Relaxed structures from a DFT study of CH2OH adsorbed on Mo(321) precovered with 2.7 CH2CHCH2 per nm²

They can include metastable forms and reference structures, such as a clean host or a free molecule. Learned potentials proposed many of the starting structures, and made any amorphous part.

A slab (C10H18Mo66O), relaxed in rev-vdW-DF2 with the first 30 atoms held:
95
Lattice="9.9571 0 0 -1.9914 11.1768 0 0 0 25" pbc="T T F"
Mo 0 0 6
Mo 7.966 1.863 6
Mo 5.974 3.726 6
Mo 3.983 5.588 6
Mo 1.991 7.451 6
Mo 0 9.314 6
Mo 2.987 0.532 6.841
Mo 0.996 2.395 6.841
Mo 8.961 4.258 6.841
Mo 6.97 6.121 6.841
Mo 4.978 7.983 6.841
Mo 2.987 9.846 6.841
Mo 5.974 1.065 7.683
Mo 3.983 2.927 7.683
Mo 1.991 4.79 7.683
Mo 0 6.653 7.683
Mo 7.966 8.516 7.683
Mo 5.974 10.379 7.683
Mo 8.961 1.597 8.525
Mo 6.97 3.46 8.525
Mo 4.978 5.322 8.525
Mo 2.987 7.185 8.525
Mo 0.996 9.048 8.525
Mo -0.996 10.911 8.525
Mo 3.983 0.266 9.366
Mo 1.991 2.129 9.366
Mo 0 3.992 9.366
Mo 7.966 5.854 9.366
Mo 5.974 7.717 9.366
Mo 3.983 9.58 9.366
Mo 6.986 0.799 10.221
Mo 4.994 2.67 10.211
Mo 3.005 4.537 10.206
Mo 1.015 6.404 10.212
Mo -0.99 8.27 10.239
Mo 6.996 10.109 10.218
Mo 0.038 1.296 11.029
Mo 7.992 3.172 11.05
Mo 6.012 5.042 11.04
Mo 2.021 8.777 11.045
Mo 4.023 6.903 11.074
Mo 0.034 10.629 11.083
Mo 0.985 3.726 11.825
Mo 4.976 0.002 11.871
Mo 3.01 1.87 11.897
Mo -0.985 5.583 11.876
Mo 6.97 7.462 11.918
Mo 5.001 9.322 11.898
Mo 2.008 6.084 12.749
Mo 0.06 7.907 12.749
Mo 7.985 0.509 12.752
Mo 5.967 2.373 12.752
Mo 3.976 4.254 12.758
Mo 7.99 9.838 12.907
Mo 8.986 2.916 13.437
Mo 1.044 1.153 13.534
Mo 6.988 4.765 13.51
Mo 5.029 6.636 13.482
Mo 2.994 8.537 13.49
Mo 1.007 10.396 13.497
Mo 4.095 1.625 14.318
Mo 2.002 3.509 14.315
Mo -0.056 5.272 14.319
Mo 8.039 7.234 14.293
Mo 3.937 11.009 14.292
Mo 5.799 9.052 14.396
C -0.924 10.558 15.051
C 8.018 9.435 15.159
C 4.166 7.689 15.441
H 0.104 10.17 15.368
C 8.238 3.887 15.456
H 7.129 4.198 15.53
H 3.035 7.901 15.481
H 4.293 6.595 15.647
C 0.751 0.685 15.671
H 8.289 2.804 15.704
H -1.362 8.58 15.656
H 5.029 3.369 15.859
H 7.245 9.735 15.911
H 9.68 0.779 16.043
O 4.365 2.727 16.212
C 3.056 3.448 16.249
C 8.833 6.154 16.229
C 4.645 9.97 16.243
H 3.527 10.175 16.244
C 9.096 4.729 16.29
H 7.718 6.382 16.264
C 4.947 8.548 16.328
H 1.496 1.048 16.386
H 3.252 4.482 16.585
H -0.57 6.782 16.936
H 2.481 2.933 17.036
H 5.149 10.629 16.962
H -0.236 4.284 17.069
H 5.554 8.122 17.133

A slab (C10H18Mo66O), relaxed in rev-vdW-DF2 with the first 30 atoms held:
95
Lattice="9.9571 0 0 -1.9914 11.1768 0 0 0 25" pbc="T T F"
Mo 0 0 6
Mo 7.966 1.863 6
Mo 5.974 3.726 6
Mo 3.983 5.588 6
Mo 1.991 7.451 6
Mo 0 9.314 6
Mo 2.987 0.532 6.841
Mo 0.996 2.395 6.841
Mo 8.961 4.258 6.841
Mo 6.97 6.121 6.841
Mo 4.978 7.983 6.841
Mo 2.987 9.846 6.841
Mo 5.974 1.065 7.683
Mo 3.983 2.927 7.683
Mo 1.991 4.79 7.683
Mo 0 6.653 7.683
Mo 7.966 8.516 7.683
Mo 5.974 10.379 7.683
Mo 8.961 1.597 8.525
Mo 6.97 3.46 8.525
Mo 4.978 5.322 8.525
Mo 2.987 7.185 8.525
Mo 0.996 9.048 8.525
Mo -0.996 10.911 8.525
Mo 3.983 0.266 9.366
Mo 1.991 2.129 9.366
Mo 0 3.992 9.366
Mo 7.966 5.854 9.366
Mo 5.974 7.717 9.366
Mo 3.983 9.58 9.366
Mo 6.994 0.793 10.223
Mo 4.996 2.665 10.211
Mo 3.012 4.529 10.207
Mo 0.998 6.419 10.22
Mo -0.976 8.25 10.217
Mo 6.976 10.118 10.237
Mo 8.007 3.16 11.045
Mo 4.014 6.909 11.039
Mo 0.029 10.616 11.042
Mo 0.038 1.302 11.062
Mo 6.019 5.04 11.063
Mo 2.023 8.767 11.079
Mo 0.999 3.717 11.815
Mo 3.006 1.861 11.886
Mo -0.976 5.608 11.911
Mo 6.99 7.449 11.897
Mo 4.988 9.305 11.889
Mo 3.011 11.165 11.858
Mo 5.972 2.378 12.747
Mo 3.984 4.222 12.741
Mo 2.039 6.038 12.717
Mo 7.995 9.78 12.751
Mo 7.99 0.528 12.863
Mo 0.005 7.984 12.912
Mo 0.995 1.069 13.479
Mo 9.007 2.993 13.462
Mo 7.001 4.759 13.469
Mo 4.975 6.646 13.484
Mo 2.983 8.514 13.5
Mo 1.008 10.451 13.547
Mo 0.115 5.293 14.228
Mo 4.001 1.576 14.311
Mo 2.01 3.504 14.319
Mo 5.974 9.103 14.307
Mo 3.959 10.943 14.292
Mo 7.773 7.171 14.403
C 9.016 1.213 14.914
C 1.043 8.629 15.056
C 0.07 7.47 15.151
C 7.975 0.197 15.332
H 0.063 0.881 15.345
H 8.791 2.195 15.442
C 6.138 5.753 15.421
H 2.088 8.272 15.361
H 5.01 5.978 15.472
H 6.26 4.651 15.597
H 0.641 6.61 15.674
C 0.694 9.925 15.672
H 6.516 10.492 15.797
H -0.731 7.752 15.888
H -0.34 10.004 16.032
C 6.776 0.639 16.097
H 6.75 1.715 16.323
C 6.932 6.582 16.322
C 6.62 8.002 16.293
H 5.508 8.204 16.286
O 3.807 2.07 16.408
C 2.8 3.17 16.357
H 1.426 10.326 16.382
H 3.289 4.102 16.687
H 4.598 2.311 16.925
H 6.538 0.006 16.965
H 7.131 8.627 17.037
H 2.005 2.899 17.072
H 7.556 6.131 17.099

A slab (C10H18Mo66O), relaxed in rev-vdW-DF2 with the first 30 atoms held:
95
Lattice="9.9571 0 0 -1.9914 11.1768 0 0 0 25" pbc="T T F"
Mo 0 0 6
Mo 7.966 1.863 6
Mo 5.974 3.726 6
Mo 3.983 5.588 6
Mo 1.991 7.451 6
Mo 0 9.314 6
Mo 2.987 0.532 6.841
Mo 0.996 2.395 6.841
Mo 8.961 4.258 6.841
Mo 6.97 6.121 6.841
Mo 4.978 7.983 6.841
Mo 2.987 9.846 6.841
Mo 5.974 1.065 7.683
Mo 3.983 2.927 7.683
Mo 1.991 4.79 7.683
Mo 0 6.653 7.683
Mo 7.966 8.516 7.683
Mo 5.974 10.379 7.683
Mo 8.961 1.597 8.525
Mo 6.97 3.46 8.525
Mo 4.978 5.322 8.525
Mo 2.987 7.185 8.525
Mo 0.996 9.048 8.525
Mo -0.996 10.911 8.525
Mo 3.983 0.266 9.366
Mo 1.991 2.129 9.366
Mo 0 3.992 9.366
Mo 7.966 5.854 9.366
Mo 5.974 7.717 9.366
Mo 3.983 9.58 9.366
Mo 6.987 0.808 10.21
Mo 5.001 2.668 10.224
Mo 2.993 4.541 10.238
Mo 1.02 6.383 10.218
Mo -0.978 8.248 10.218
Mo 6.99 10.119 10.211
Mo 0.039 1.32 11.035
Mo 6.003 5.045 11.046
Mo 2.027 8.748 11.031
Mo 8.007 3.176 11.077
Mo 4.016 6.899 11.082
Mo 0.036 10.623 11.053
Mo 2.998 1.857 11.88
Mo 0.997 3.736 11.917
Mo -0.977 5.597 11.899
Mo 6.977 7.445 11.868
Mo 5.009 9.306 11.875
Mo 2.996 11.167 11.874
Mo 4.045 4.184 12.749
Mo 7.96 9.829 12.738
Mo 7.963 0.521 12.754
Mo 5.99 2.361 12.762
Mo 0.017 7.966 12.754
Mo 2.006 6.111 12.903
Mo 1.011 10.365 13.449
Mo 1.014 1.04 13.496
Mo 9.009 2.908 13.482
Mo 6.976 4.811 13.493
Mo 4.98 6.666 13.5
Mo 3.023 8.601 13.525
Mo 3.895 1.554 14.315
Mo 2.062 3.511 14.291
Mo 7.909 7.296 14.292
Mo 5.987 9.101 14.284
Mo 4.039 10.905 14.335
Mo -0.177 5.33 14.394
C 3.04 6.85 15.061
C 2.04 5.714 15.159
C 8.148 3.973 15.442
H 4.072 6.485 15.389
C 2.225 0.156 15.461
H 1.119 0.456 15.534
H 7.015 4.176 15.488
H 8.293 2.878 15.642
H 2.623 4.86 15.65
C 2.685 8.152 15.662
H 0.291 10.25 15.71
H 1.262 6 15.911
H 1.648 8.223 16.013
C 2.834 2.424 16.234
C 8.627 6.256 16.237
H 7.507 6.463 16.238
C 5.641 10.191 16.228
C 3.093 1 16.283
H 1.722 2.66 16.263
C 8.93 4.834 16.328
O 6.584 0.105 16.391
H 7.03 0.975 16.396
H 3.405 8.548 16.386
H 6.618 10.648 16.452
H 3.391 3.048 16.942
H 3.754 0.553 17.031
H -0.824 6.918 16.952
H 5.385 9.461 17.014
H -0.42 4.411 17.135

A slab (C10H18Mo66O), relaxed in rev-vdW-DF2 with the first 30 atoms held:
95
Lattice="9.9571 0 0 -1.9914 11.1768 0 0 0 25" pbc="T T F"
Mo 0 0 6
Mo 7.966 1.863 6
Mo 5.974 3.726 6
Mo 3.983 5.588 6
Mo 1.991 7.451 6
Mo 0 9.314 6
Mo 2.987 0.532 6.841
Mo 0.996 2.395 6.841
Mo 8.961 4.258 6.841
Mo 6.97 6.121 6.841
Mo 4.978 7.983 6.841
Mo 2.987 9.846 6.841
Mo 5.974 1.065 7.683
Mo 3.983 2.927 7.683
Mo 1.991 4.79 7.683
Mo 0 6.653 7.683
Mo 7.966 8.516 7.683
Mo 5.974 10.379 7.683
Mo 8.961 1.597 8.525
Mo 6.97 3.46 8.525
Mo 4.978 5.322 8.525
Mo 2.987 7.185 8.525
Mo 0.996 9.048 8.525
Mo -0.996 10.911 8.525
Mo 3.983 0.266 9.366
Mo 1.991 2.129 9.366
Mo 0 3.992 9.366
Mo 7.966 5.854 9.366
Mo 5.974 7.717 9.366
Mo 3.983 9.58 9.366
Mo 6.975 0.804 10.237
Mo 5.007 2.654 10.216
Mo 3.011 4.526 10.209
Mo 1.019 6.386 10.211
Mo -0.991 8.271 10.225
Mo 6.988 10.109 10.22
Mo 0.028 1.3 11.04
Mo 2.021 8.769 11.043
Mo 8.006 3.166 11.066
Mo 6.028 5.027 11.051
Mo 4.032 6.907 11.061
Mo 0.03 10.624 11.08
Mo 3.017 1.839 11.852
Mo 1.033 3.699 11.881
Mo -0.968 5.558 11.86
Mo 6.995 7.469 11.916
Mo 4.995 9.313 11.898
Mo 2.994 11.165 11.89
Mo 3.99 4.249 12.733
Mo 1.995 6.087 12.735
Mo 0.046 7.915 12.726
Mo 7.985 0.463 12.754
Mo 5.997 2.399 12.865
Mo 7.966 9.857 12.909
Mo 0.999 1.123 13.55
Mo 8.958 2.925 13.485
Mo 7.019 4.864 13.477
Mo 5.007 6.619 13.468
Mo 2.983 8.508 13.493
Mo 0.985 10.374 13.508
Mo 8.054 7.18 14.212
Mo 3.937 1.636 14.278
Mo 1.935 3.504 14.294
Mo 0.079 5.326 14.324
Mo 3.973 10.976 14.31
Mo 5.78 9.039 14.402
C 7.011 3.07 14.908
C -0.954 10.495 15.06
C 8.022 9.344 15.156
C 5.953 2.073 15.328
H 8.008 2.725 15.341
H 6.799 4.058 15.434
C 4.16 7.621 15.422
H 0.089 10.13 15.365
H 3.029 7.854 15.471
H 4.283 6.519 15.6
C 0.699 0.617 15.682
H -1.369 8.476 15.673
H 6.47 1.189 15.807
H 7.226 9.633 15.893
H 9.626 0.698 16.053
C 4.749 2.537 16.071
C 1.509 4.596 16.242
H 1.203 6.622 16.246
H 4.718 3.611 16.293
C 4.947 8.452 16.325
C 4.63 9.871 16.292
H 3.515 10.067 16.288
H 1.44 1 16.392
O 0.644 5.824 16.366
H 2.538 4.889 16.514
H 4.486 1.909 16.937
H 1.111 3.904 17
H 5.137 10.498 17.037
H 5.568 8.004 17.106
